DFT results

r2SCAN predicts that a neutral In vacancy in delafossite AgInO2 (R-3m) (In-rich) (remark: ends as Ag on In's site beside a vacancy of Ag) has a change of net moment of 1 μB. r2SCAN gives a substitutionally disordered alloy of Zn<sub>x</sub>Mn<sub>1−x</sub>S (x = 0.25) (F-43m) a mixing energy of 9.7 meV/atom, an interaction parameter of 0.103 eV per shared site, a net spin moment of 0.00 μB/atom and a volume above Vegard's law of 0.3 %. r²SCAN+rVV10 predicts that monoclinic CoPt<sub>2</sub>Te<sub>6</sub> (C2/m) has a field gradient Vzz (Pt) of 7.93 ×10²¹ V/m² and a field gradient's asymmetry (Pt) of 0.42. HSE06+SOC gives hole carriers in monoclinic calcium closo-dodecaborate (C2/c) (remark: The holes are so heavy that they may hop rather than move in bands, which the calculation assumes) a Seebeck coefficient at 300 K (doping 1e+18 per cm³) of 750 μV/K, a Seebeck coefficient at 300 K (doping 1e+19 per cm³) of 552 μV/K, a Seebeck coefficient at 300 K (doping 1e+20 per cm³) of 354 μV/K and a Seebeck coefficient at 300 K (doping 1e+21 per cm³) of 161 μV/K. r2SCAN predicts that tetragonal Hf<sub>2</sub>IrTa (P4/mmm) has a field gradient Vzz (Hf) of 2.32 ×10²¹ V/m², a quadrupole coupling size (Hf) of 189 MHz and a highest NQR line (Hf) of 40.6 MHz. r2SCAN gives NiPd6Au2 (C2/m) a field gradient Vzz (Ni) of 1.79 ×10²¹ V/m², a quadrupole coupling size (Ni) of 7.02 MHz, a highest NQR line (Ni) of 3.55 MHz, a field gradient Vzz (Au) of 1.51 ×10²¹ V/m² and a field gradient's asymmetry (Au) of 0.57. r²SCAN+rVV10 gives monoclinic K<sub>2</sub>NpPu<sub>2</sub>S<sub>6</sub> (C2/m) a site moments (Np) of 3.07 μB and a site moments (Pu) of 4.68 μB. r2SCAN predicts that the 197Au Mössbauer effect in monoclinic AuCsO<sub>8</sub>Se<sub>2</sub> (C2/m) has a quadrupole splitting (Au) of -0.53 mm/s, a field gradient Vzz (Au) of -5.02 ×10²¹ V/m² and a field gradient's asymmetry (Au) of 0.03. r²SCAN+rVV10 predicts that monoclinic Ag<sub>2</sub>HgS<sub>3</sub>SnTe (Cm) has a field gradient's asymmetry (Sn) of 0.23. r2SCAN gives orthorhombic Al<sub>2</sub>AuCu<sub>5</sub> (Pbam) a field gradient Vzz (Au) of -8.44 ×10²¹ V/m², a field gradient's asymmetry (Au) of 0.83, a quadrupole coupling size (Au) of 112 MHz and a highest NQR line (Au) of 61.8 MHz. r2SCAN predicts that La3Co (Cmcm) has a field gradient Vzz (Co) of -4.95 ×10²¹ V/m², a field gradient's asymmetry (Co) of 0.62, a quadrupole coupling size (Co) of 50.3 MHz and a highest NQR line (Co) of 10.3 MHz. r2SCAN gives orthorhombic Au<sub>2</sub>In<sub>9</sub>Sr<sub>3</sub> (Immm) a field gradient Vzz (Au) of -5.03 ×10²¹ V/m², a field gradient's asymmetry (Au) of 0.26, a quadrupole coupling size (Au) of 66.5 MHz and a highest NQR line (Au) of 33.6 MHz.